Calculations on indium(I) selenide (In2Se) in R-3m, No. 166 with PET-MAD-S 1.6 (machine-learned potential) yield a lowest zone-centre optic mode frequency (negative when imaginary) of 49.43 1/cm.
With GGA-PBEsol, we obtain for K2SrCd2S4 in C2/m, No. 12 a lowest zone-centre optic mode frequency (negative when imaginary) of 50.10 1/cm, an average high-frequency dielectric constant of 4.597 and a n_avg (long-wavelength limit, mean over directions) of 2.144.
Calculations on dimanganese boride (Mn2B) in I4/mcm, No. 140 with r²SCAN yield a lowest zone-centre optic mode frequency (negative when imaginary) of 230.2 1/cm.
Calculations on Ba2YZrO6 in C2/m, No. 12 (under biaxial strain of -2.4% in the (001) plane) with GGA-PBEsol yield a lowest zone-centre optic mode frequency (negative when imaginary) of 81.13 1/cm.